Ba2ReH7 in Cm, -1.6% biaxial strain in the (001) plane / vdW-DF3-opt2 / theoretical minimum direct energy gap 1.606 eV
hexagonal La2Al3Ge in P-6m2 / SevenNet-0 (machine-learned potential) / E_form -0.6 eV per atom
monoclinic In2Ga2S3Te in Cm / HSE06+D3(BJ) / E_form -0.6 eV per atom
Mg2Hg2SeTe3 in P3m1, on the lattice of Cd2Hg2SeTe3 / HSE06 / theoretical minimum direct energy gap 0.499 eV